First-principles data

K$_{27}$NaLi$_{4}$Si$_{32}$ in R3, #146 by r2SCAN+rVV10 -> volume 29.8 A^3/atom